r2SCAN predicts that calcium replacing niobium (Ca_Nb) in ferroelectric LiNbO3 has a calcium Bader net charge at a total defect charge of +1 of 1.60 e and a calcium Bader net charge at a total defect charge of -3 of 1.57 e. r2SCAN gives a Ga atom (with a share of the trapped electrons; neighbours O at 1.90, 1.98 and 1.98 Å; nearest metal Zn at 2.42 Å; 1.75 Å from the defect) at an O vacancy with one H 2.2 Å away (charge -1; as H on metal; the missing O was bonded to 1 In, 1 Ga and 2 Zn; the metals nearest to the vacant site are Ga at 1.7 Å, Zn at 1.8 Å, Zn at 2.3 Å, In at 2.4 Å and Zn at 2.9 Å) in amorphous phase of InGaZnO4 (3 K/ps quench) (remark: not checked against measurements; a learned potential made the glass; metals trap two of the electrons, and in HSE06 such forms are almost never as stable as charge +1; without the cell's charged background, about 0.2 eV higher per unit of positive charge; with the core hole its sign may differ) an initial-state gallium 1s core-electron binding energy minus its mean value in the film without defects of 0.22 eV and a change in the atom's initial-state Ga 1s binding energy on introducing the defect of 0.06 eV. RPBE//rev-vdW-DF2 predicts that Rh(EtCp)(cod) adsorbed on Rh(111) precovered with 7.6 O per nm² (1.57 nm² cell, cod: 1,5-cyclooctadiene) (remark: the same calculation in rev-vdW-DF2 missed its lab check on clean surfaces; includes a transfer of charge that depends on the cell, and is probably overstated; the layer has a lower arrangement that the search missed; the search may have missed a lower arrangement of the layer) has an adsorption energy E_ads (negative = bound) of 0.10 eV. PBEsol predicts that the band of the bend of OH bonded to Si (mixed with the motion of the slab's own bonds; the lower in wavenumber of 2 such; one mode per cell) at the reacting site before the step O-H* + Si(nPr)Cl3 → O-Si(nPr)Cl2* + HCl on amorphous SiO2 with 4.1 OH/nm² (simulation cell of 1.5 nm²) (remark: not checked against measurements; one small patch, and a learned potential made the glass; less sure, as it couples to atoms that were held; rough, from few k-points) has an in-plane infrared intensity Ix + Iy per cell of 380 km/mol. HSE06 on r²SCAN+rVV10 geometries predicts that AlN in the flat-layer P6_3/mmc-type hexagonal structure (planarity imposed), with Ga on 16.7% and Lu on 16.7% of cation sites (relaxed lattice parameters and positions (zero stress), one Al32Ga8Lu8N48 SQS, no configurational averaging) (remark: not checked against measurements) has an energy relative to the wurtzite phase of 239.2 meV per formula unit. PBEsol predicts that an individual In adatom at the Al(111) B-step with triangular microfacets (remark: the same calculation in r2SCAN+rVV10 missed its lab check on barriers) has an Ed on the upper terrace (hop mechanism) of 0.040 eV, a ledge diffusion barrier, hopping at the foot of the step of 0.285 eV, an interlayer hopping barrier Ea, upper step edge → lower terrace of 0.158 eV, a Schwoebel barrier for hopping over the step edge (descent saddle less terrace saddle) of 0.144 eV, an interlayer diffusion barrier by the exchange (push-out) mechanism, from the upper step edge of 0.137 eV and an ES barrier for descent by exchange, E_saddle(step) − E_saddle(terrace) of 0.122 eV. HISS gives technetium replacing aluminum (Tc_Al) in wurtzite AlN in P6_3mc (net spin moment: 5 μB for charge -1, 4 μB for charge -2) a mass-weighted structural difference ΔQ = (Σ mi ΔR_i²)^½ between charge states -1 and -2 of 2.66 amu^½ Å and a largest shift in atomic position between the relaxed -1 and -2 charge states of 0.24 Å. binary-encounter-Bethe (BEB) theory on G0W0 levels//ωB97X-D3(BJ) predicts that gaseous WF2Cl2 (name: dichlorodifluorotungsten) (remark: not checked against measurements) has a total electron-impact ionization cross section at 10 eV of 0.167 Å², a total electron-impact ionization cross section at 12 eV of 0.429 Å², a total electron-impact ionization cross section at 15 eV of 1.59 Å², a total electron-impact ionization cross section at 20 eV of 4.56 Å², a total electron-impact ionization cross section at 30 eV of 8.87 Å² and a total electron-impact ionization cross section at 50 eV of 12.5 Å².